Simulation summary

Compound	Space group	Functional	N(E) within ~0.4 eV of E_F [states/eV per atom]	Spin polarization ratio near the Fermi energy [%]	Largest local spin magnetic moment μ_spin [μ_B]
Fe2Pt3Pd7	C2/m, monoclinic	hybrid DFT (HSE06)	0.502	-48.69	3.814